Simulation summary

TASK predicts that SrCaCl4 (P4/mmm) (1 + 1 superlattice) has an electron band mass of 1.31 mₑ.
DFT (PBEsol) predicts that Sr₂V₂O₇ (C2/m, no. 12) (remark: doubtful) has an electron band mass of 2.09 mₑ.
GLLB-SC gives Y₄SeS₃Te₂ (C2, no. 5) an electron band mass of 0.42 mₑ.
DFT (r2SCAN) predicts that NaFeO₆Br (P312, no. 149) (remark: doubtful) has an electron band mass of 3.42 mₑ.